Calculated properties

DFT-r2SCAN gives orthorhombic VIrB<sub>3</sub> (space group Cmcm) a ΔH<sub>f</sub> of -0.47 eV/atom.